Simulation summary

BiPPbSn (space group R3m), at 4 GPa / r2SCAN+rVV10 / average DOS within approximately ±0.2 eV of the Fermi level: 0.332 states/eV per atom
SiTi (space group I-4m2) / DFT (PBEsol) / average DOS within approximately ±0.2 eV of the Fermi level: 0.411 states/eV per atom / average v_F: 4.019 10⁵ m/s
WNb (space group Cmmm), on the lattice of TaNb / WC / average DOS within approximately ±0.2 eV of the Fermi level: 0.717 states/eV per atom / average v_F: 6.664 10⁵ m/s
BiRuO3 (space group Pm-3m) / r2SCAN meta-GGA / average DOS within approximately ±0.2 eV of the Fermi level: 0.570 states/eV per atom / electron spin polarization in an energy window around E_F: -74.75 % / largest atomic spin magnetic moment: 0.886 Bohr magnetons
AuH2NaO2 (space group Pm) / PBE+D4 / average DOS within approximately ±0.2 eV of the Fermi level: 0.110 states/eV per atom
Cu2GaAl2 (space group P3m1), at 8 GPa / LAK / average DOS within approximately ±0.2 eV of the Fermi level: 0.203 states/eV per atom
Mo3N2Ti (space group Imm2), +2.25% shear deformation between [010] and [100] / r2SCAN meta-GGA / average DOS within approximately ±0.2 eV of the Fermi level: 0.343 states/eV per atom / energy relative to the unstrained structure: 3.306 meV per atom / tangential stress: 3.979 GPa
CuO (space group P42/mmc), under uniaxial strain of -2% in the [100] direction / DFT (PBEsol) / average DOS within approximately ±0.2 eV of the Fermi level: 0.547 states/eV per atom / average v_F: 3.010 10⁵ m/s / energy relative to the unstrained structure: 2.458 meV per atom / axial stress under uniaxial loading (tensile positive): -3.385 GPa
Cu2NiPdSn4 (space group P-3m1) / vdW-DF-C09 / average DOS within approximately ±0.2 eV of the Fermi level: 0.389 states/eV per atom
Mo3NbTaTi (space group Cmm2) / r2SCAN meta-GGA / average DOS within approximately ±0.2 eV of the Fermi level: 0.921 states/eV per atom
Se4SnZr (space group P2/m), same cell size and shape as ZrPtSe4 / DFT-LDA / average DOS within approximately ±0.2 eV of the Fermi level: 0.162 states/eV per atom
AsTa (space group Fm-3m) / r2SCAN meta-GGA / average DOS within approximately ±0.2 eV of the Fermi level: 0.786 states/eV per atom / average v_F: 6.339 10⁵ m/s / polycrystalline shear modulus in the Voigt-Reuss-Hill approximation: 57.08 GPa / Hill Young's modulus E_H: 153.6 GPa / energy per atom referenced to the I41md structure: 593.6 meV per atom / Poisson's ratio from the Hill-averaged bulk and shear moduli: 0.346
Al4C2Sn (space group R3m), at 4 GPa / r2SCAN+rVV10 / average DOS within approximately ±0.2 eV of the Fermi level: 0.212 states/eV per atom
CdPbSe2 (space group P4/mmm) / DFT (PBE) / average DOS within approximately ±0.2 eV of the Fermi level: 0.149 states/eV per atom
CuZnPI (space group Pmm2), at 1 GPa / r2SCAN meta-GGA / average DOS within approximately ±0.2 eV of the Fermi level: 0.345 states/eV per atom / average v_F: 4.629 10⁵ m/s
ordered BaSi1.5Ge0.5 (space group Imm2), under uniaxial strain of +3% in the [010] direction / optB88-vdW / average DOS within approximately ±0.2 eV of the Fermi level: 0.333 states/eV per atom / energy relative to the unstrained structure: 4.062 meV per atom / axial stress under uniaxial loading (tensile positive): 1.603 GPa
ordered W0.4Mo0.6 (space group C2/m), uniaxially strained by +2% along [001], zero transverse strain / r2SCAN meta-GGA / average DOS within approximately ±0.2 eV of the Fermi level: 0.506 states/eV per atom / energy relative to the unstrained structure: 8.119 meV per atom / axial stress under uniaxial loading (tensile positive): 8.363 GPa
N2VW (space group Imm2), under uniaxial strain of -2% in the [100] direction / DFT (PBE) / average DOS within approximately ±0.2 eV of the Fermi level: 0.512 states/eV per atom / average v_F: 4.038 10⁵ m/s / energy relative to the unstrained structure: 7.568 meV per atom / axial stress under uniaxial loading (tensile positive): -12.85 GPa
HfCoGa (space group P-62m) / optB88-vdW / average DOS within approximately ±0.2 eV of the Fermi level: 0.697 states/eV per atom
MoN3TaW (space group R3) / r2SCAN meta-GGA / average DOS within approximately ±0.2 eV of the Fermi level: 0.478 states/eV per atom
Cd2FN (space group R-3m) / r2SCAN meta-GGA / average DOS within approximately ±0.2 eV of the Fermi level: 0.123 states/eV per atom
ordered TiSi0.5Ge0.5 (space group Pmmm), ε_biax = +1% in the (001) plane, all other strains zero / rev-vdW-DF2 / average DOS within approximately ±0.2 eV of the Fermi level: 0.606 states/eV per atom / energy relative to the unstrained structure: 2.975 meV per atom / average of the two in-plane principal stresses (tension taken as positive): 3.189 GPa
GaGe2SbTe5 (space group P3m1) / MS2 / average DOS within approximately ±0.2 eV of the Fermi level: 0.274 states/eV per atom
NbO6Sr2Ti (space group P4/mmm), under uniaxial strain of +0.8% in the [001] direction / AM05 / average DOS within approximately ±0.2 eV of the Fermi level: 0.199 states/eV per atom
NbSi4Ti (space group F222), ε_biax = -2.25% in the (001) plane, all other strains zero / DFT (PBEsol) / average DOS within approximately ±0.2 eV of the Fermi level: 0.260 states/eV per atom / energy relative to the unstrained structure: 19.70 meV per atom / average of the two in-plane principal stresses (tension taken as positive): -10.23 GPa
Ta5Al2C3 (space group R-3m), -1% biaxial strain in the (0001) plane / r2SCAN meta-GGA / average DOS within approximately ±0.2 eV of the Fermi level: 0.147 states/eV per atom / energy relative to the unstrained structure: 4.176 meV per atom / average of the two in-plane principal stresses (tension taken as positive): -4.949 GPa
Mn2FeNi (space group P4/mmm), +1.5% biaxial strain in the (100) plane, other dimensions held / DFT (PBE) (remark: doubtful) / average DOS within approximately ±0.2 eV of the Fermi level: 1.538 states/eV per atom / average v_F: 2.442 10⁵ m/s / energy relative to the unstrained structure: 8.021 meV per atom / average of the two in-plane principal stresses (tension taken as positive): 8.268 GPa
Cd2LiRu (space group Fm-3m), same cell size and shape as LiRuIn2 / DFT (PBE) (remark: doubtful) / average DOS within approximately ±0.2 eV of the Fermi level: 0.592 states/eV per atom
BaNi2Sb2Ti (space group R3m) / DFT (PBE) / average DOS within approximately ±0.2 eV of the Fermi level: 0.426 states/eV per atom
TiNbMo2 (space group Imm2) / DFT (PBE) / average DOS within approximately ±0.2 eV of the Fermi level: 0.884 states/eV per atom
ordered W0.5Mo0.5O2 (space group Cmmm) / DFT (PBEsol) / average DOS within approximately ±0.2 eV of the Fermi level: 0.289 states/eV per atom
AsBiCu5P2Zn (space group Amm2) / DFT (PBEsol) / average DOS within approximately ±0.2 eV of the Fermi level: 0.413 states/eV per atom